First-principles data

AM05 gives CsRbZrF6 in P-3m1, No. 164 (P-3m1 atomic arrangement with 0% mixed pairs) (remark: doubtful: it includes the strain energy of another functional's geometry) an enthalpy of formation of -3.34 eV/atom.

SCAN gives Ta2TiVC4 in C2/m (+2% uniaxial strain along [010]) a density of electronic states g(E) within roughly 0.2 eV on either side of the Fermi level of 0.400 states/eV per atom.

PBE predicts that TaNbN in P4/nmm, No. 129 (remark: without LO-TO splitting) has a highest Γ-point phonon frequency of 554 cm^-1.

PBE+D3(BJ) predicts that NbWS4 in P-6m2, No. 187 (uniaxial strain ε = +2% along [11-20]) has a cell parameter a of 3.226 Å, a unit cell dimension c of 11.97 Å, a mass density of 6.151 g/cm3, a ⟨d_NN⟩ of 2.430 Å, a minimum distance from Nb to its nearest neighbors of 2.446 Å and a distance from Nb to its farthest first-shell neighbor of 2.458 Å.

HSE06@PBE predicts that a two-dimensional structure of ordered Mo0.5W0.5Te2 (in-plane strain: -0.75%, biaxial) has an electron affinity of 3.19 eV.

PBE gives NbAs in I41md a wavenumber of the lowest-lying optical phonon at the Brillouin zone centre (negative if imaginary) of 143.3 cm^-1.

PBEsol gives WTeO6 in P4/mbm, No. 127 a cell volume per atom of 13.1 A^3/atom.

LDA gives a two-dimensional structure of Bi2Te2Se (in-plane strain: +0.75%, biaxial) a directional harmonic mean hole mass ⟨1/m_h*⟩⁻¹ of 0.527 m₀, an E_strained − E_unstrained of 0.631 meV/atom and an average in-plane stress σ_2D (+ tensile, − compressive) of 0.594 N/m.

PBEsol predicts that SrBiSbO6 in P312 (at 15 GPa) has a m_e* of 0.41 m₀.

r2SCAN gives Li2CdSiS4 in I-4 a cell volume per atom of 20.9 A^3/atom.

LDA gives RbCuVN2 in P-4m2, No. 115 a density of electronic states g(E) within roughly 0.2 eV on either side of the Fermi level of 0.501 states/eV per atom, a highest spin moment of any atom of 0.001 μB and a spin polarisation in the vicinity of the Fermi level of -0.95 %.

vdW-DF2 predicts that PbTiCl6 in R3, No. 146 has an enthalpy of formation of -1.87 eV/atom.

PBE+D3(BJ) predicts that V3WS4Se4 in P-6m2, No. 187 has a cell volume per atom of 18.1 A^3/atom.

r2SCAN gives MgCd2 in Fd-3m, No. 227 a density of electronic states g(E) within roughly 0.2 eV on either side of the Fermi level of 0.259 states/eV per atom.

PBEsol gives Cd2HgZn3Te6 in P3m1, No. 156 (P3m1 atomic arrangement with 20% mixed pairs) a cell parameter a of 4.432 Å, a unit cell dimension c of 21.96 Å, a mass density of 6.165 g/cm3 and a ⟨d_NN⟩ of 2.699 Å.

SevenNet-0 (machine-learned potential) gives GeHfO4 in Cmmm, No. 65 a bulk modulus K of 206 GPa. As measured, GeHfO4 (I41/a) has a bulk modulus of 242 GPa.